Task: estimate the DFT-r2SCAN result for the interstitial-substitutional B-P pair (P on the Cu site) in Cu (Fm-3m) (108-site supercell) (remark: not checked against measurements; the lone B has another site of nearly the same energy).
Answer: binding energy (of the most stable configuration found, positive if they attract) 0.435 eV